Simulation summary

## ordered Ge1.5Si1.5N4 in R3, rhombohedral, -3.6% biaxial strain parallel to (0001), zero out-of-plane strain
DFT-PBE results
average in-plane normal stress (+ tensile, − compressive): -22.52 GPa

## high quartz (silicon dioxide), (0001)-plane biaxial strain: +2%
DFT-PBE results
average in-plane normal stress (+ tensile, − compressive): 2.909 GPa